Calculated properties

Sn2Ge2Se5O3, 2D sheet by PW91 (remark: doubtful: it includes the strain energy of another functional's geometry) => energy of mixing from SnGeO4 and SnGeSe4 as such sheets 175.9 meV/atom
Sn2Ge2Se7O, 2D sheet by PBEsol (remark: doubtful: the cell and its end members may not have kept one structure) => energy of mixing from SnGeO4 and SnGeSe4 as such sheets 79.21 meV/atom